Calculated properties

| Compound | Symmetry | Case | Theory | Result |
|---|---|---|---|---|
| ordered Ga₀.₅Al₀.₅N | No. 31 | -4.5% (001) biaxial strain, out-of-plane dimension fixed | HSE06 | calculated smallest direct gap 4.758 eV |
| sulfuric anhydride | No. 14 | +2.25% (001) biaxial strain, out-of-plane dimension fixed | DD-RSH-CAM | calculated smallest direct gap 11.01 eV |
| Cs2PbGeBr6 | R-3 | at 3 GPa | GLLB-SC | calculated smallest direct gap 1.663 eV |
| NaCaHgSb | No. 216 | - | PBEsol | calculated smallest direct gap 0.389 eV |
| ordered Mg₀.₆Zn₀.₄O | No. 166 | - | HSE06 | calculated smallest direct gap 4.714 eV |
| NaYBi₂O₆ | No. 146 | at the lattice parameters of NaScBi₂O₆ | DD-RSH-CAM | calculated smallest direct gap 2.552 eV |
| GeSi3 | P-4m2 | at 1.5 GPa | GW (G₀W₀@PBE) | calculated smallest direct gap 1.085 eV |
| HgCd₅Se₂Te₄ | No. 156 | - | r2SCAN | calculated smallest direct gap 0.412 eV |
| Mg₂ZnN₂ | No. 139 | under an applied pressure of 16 GPa | HSE06 | calculated smallest direct gap 1.153 eV |
| ordered ZnS₀.₅Se₀.₅ | No. 115 | biaxially strained by +1.6% in the (001) plane | HSE06 | calculated smallest direct gap 2.759 eV |
| Li₂ZnGeTe₄ | No. 121 | - | HSE06 | calculated smallest direct gap 1.370 eV; hole effective mass (harmonic mean over directions) 0.369 m_e |
| ordered BeZnSe₀.₅Te₁.₅ | No. 8 | - | r2SCAN | calculated smallest direct gap 2.012 eV |